crystal	case	method	remark	smallest H-acceptor separation among surface-donated O-H···Cl hydrogen bonds [angstrom]	largest Δr(Hf–Cl) upon adsorption [angstrom]	largest Δr(Hf–C) upon adsorption [angstrom]	largest C-C bond length change upon adsorption [angstrom]
HfCp2Cl2 adsorbed on amorphous SiO2 with 2.1 OSiMe3 and 2.1 OH per nm²	0.69 intact molecules per nm²	r2SCAN+rVV10	one small patch, and a learned potential made the glass; the surface is metastable, as it has a lower form	2.23	0.054	-0.041	0.013